First-principles data

* TiO, (11-20)-cut slab, about 8 Å thick, with Co for the outermost Ti: DFT-PBEsol density of states within about 0.2 eV of the Fermi level 0.433 states/eV per atom, spin polarisation near the Fermi level -35.81 %, largest spin moment on one atom 1.409 μB
* Si2C [Fd-3m], (001) surface, 10.1 Å film: DFT-PBE (remark: doubtful: it includes the strain energy of another functional's geometry) surface energy 0.71 J/m2
* Al2NP [P3m1], (11-20) surface, 5.2 Å film: DFT-PBEsol electron affinity 4.01 eV
* GaAl5N6(10-10) surface [P31m], 9.4 Å film: PBE0@PBE computed smallest direct gap 4.742 eV
* cubic In2Ge2O7, neutral O vacancy defect (4-fold site), 44-atom cell, from the pure elements: DFT (LDA) formation energy 4.64 eV
* hcp Re [P6_3/mmc], neutral interstitial H atom, 48-atom cell: DFT-r2SCAN largest shift of a host atom 0.056 Å
* 6H-CdI2 [P-3m1], nanosheet, 1 layer: r²SCAN+rVV10 ionization potential 6.61 eV
* FeNi2(001) surface [P2/m], 18.1 Å film: DFT-PBEsol work function 5.14 eV
* NbMo2CN2(11-20) surface [P3m1], 8.8 Å film: DFT-PBE work function 4.28 eV
* Li4Zn4As3P [P-43m], neutral Li-on-Zn antisite, 24-atom cell: DFT-HSE06 (remark: doubtful) net spin moment of the cell 0.250 μB, largest spin moment on one atom 0.034 μB
* Ag2O3 [Fdd2], neutral O vacancy defect (3-fold site), 30-atom cell, Ag-rich: DFT-PBEsol formation energy 1.33 eV
* ZnO(10-10) surface, 5.6 Å film: MACE-MPA-0 (machine-learned potential) surface energy 0.81 J/m2